Within r²SCAN ΔSCF on r²SCAN+rVV10 geometries, a surface Mg atom (bonded to 5 O; 2.2 Å below the adsorbate-free surface's top heavy atom) beside intact adsorbed SiH2Cl2 on bare MgO(100) (coverage 0.71 per nm²) (remark: its lab check passed, but had no case like this; a bond of the surface opens) is found to have a core-level Mg 2p3/2 binding-energy shift (relative to the substrate's own line) of 0.49 eV, an initial-state part of the Mg 2p3/2 shift (relative to the substrate's own line) of 0.49 eV and a final-state (screening) part of the Mg 2p3/2 shift (relative to the substrate's own line) of 0.00 eV.